DFT results

Calculations on Mg diffusion along the Σ9 (221)[1-10] symmetric tilt grain boundary in fcc Cu with RPBE (remark: the same calculation in r2SCAN missed its lab check) yield an Em of the substitutional Mg–Cu vacancy pair along [1-10] of 0.70 eV and an Em of the substitutional Mg–Cu vacancy pair along [11-4] of 1.11 eV.